Calculated properties

DFT (PBEsol) gives NaHfZrTe3 [R3m] a resistivity of a square wire of width 8 nm at 300 K of 70.6 μΩ-cm.
DFT (PBEsol) gives CsCl-type TiRu a resistivity of a square wire of width 8 nm at 300 K of 23.4 μΩ-cm.